Task: estimate the PBEsol result for MgTa3B8 (space group P6/mmm, hexagonal).
Answer: bulk modulus 249 GPa

Task: estimate the LDA result for Sc3AlPb (space group Pm-3m, cubic) (remark: without LO-TO splitting).
Answer: highest zone-center phonon frequency 456 cm⁻¹

Q: What does PBEsol give for TaIr2Ga (space group I4/mmm, tetragonal)?
A: The bulk modulus is 279 GPa.

Q: What does r²SCAN give for CdInGaTe2S2 (space group P1, triclinic) (in the ZnInGaTe2S2 lattice) (remark: without LO-TO splitting)?
A: The highest zone-center phonon frequency is 340 cm⁻¹.